First-principles data

Formula  Symmetry  Functional  Result
barium strontium aluminum germanide (BaSrAl2Ge2)  P-3m1  r2SCAN meta-GGA  states at the Fermi level per eV per atom of its element (Ba 5d) 0.77; states at the Fermi level per eV per atom of its element (Sr 4d) 0.59; states at the Fermi level per eV per atom of its element (Al 3p) 0.32; states at the Fermi level per eV per atom of its element (Ge 4s) 0.021; states at the Fermi level per eV per atom of its element (Ge 4p) 0.16
La2O2(O2)  Immm  r2SCAN shifted to the HSE06 gap  refractive index at 589 nm (along a) 1.96; refractive index at 589 nm (along b) 1.95; refractive index at 589 nm (along c) 1.92